BaIrRhO6 (space group P312), uniaxial [0001] strain of -0.5%; r2SCAN; volume 14.8 Å³ per atom
Sc4Mn5RuSn2 (space group C2/m); HSE06; volume 18.9 Å³ per atom
Rb2InBiI6 (space group R3), pressurized to 2 GPa; HSE06; volume 42.7 Å³ per atom
MgAl (space group P4/mmm); MACE-MPA-0 (machine-learned potential); volume 19.4 Å³ per atom
PTe (space group I4/mmm); HSE06; volume 24.9 Å³ per atom
FrK4Br5 (space group Immm); mBEEF; volume 40.1 Å³ per atom
ordered Sn0.25Ge0.25Si0.5O2 (space group Immm); LAK; volume 9.3 Å³ per atom
Sc4In2AsTe (space group Cmmm); PBEsol; volume 23.3 Å³ per atom